Calculated properties

Q: What does DFT (r2SCAN) give for orthorhombic Cu5NiGa2S8 (No. 44)?
A: The cell volume per atom is 18.1 Å³/atom.